Calculated properties

When a (001)-oriented surface of Bi<sub>2</sub>In<sub>2</sub>Ni<sub>3</sub> (space group No. 12) (film thickness 5.1 Å) is calculated with DFT-PBEsol, the work function Φ is 4.21 eV.

We ran DFT-PBE on a (001)-oriented surface of B20 manganese silicide (space group No. 198) (film thickness 4.5 Å) and found that its work function Φ is 4.37 eV.